First-principles data

According to PBEsol, Li2CaMgCl6 (R3) has a hole conductivity effective mass (directional harmonic mean) of 1.213 m0.

At the r2SCAN level, tetragonal HfN₂S₂Y₂ (I4/mmm, No. 139) shows a hole conductivity effective mass (directional harmonic mean) of 0.361 m0.

At the r²SCAN+D3(BJ) level, triclinic C₁₀H₁₂N₄O₅Se (P1, No. 1) (remark: doubtful: two programs disagree under rVV10) shows a hole conductivity effective mass (directional harmonic mean) of 5.211 m0.

At the r2SCAN level, orthorhombic Ga₆OS₂Se₆ (Imm2, No. 44) (on the lattice of Al6S2OSe6) (remark: doubtful) shows a hole conductivity effective mass (directional harmonic mean) of 0.759 m0.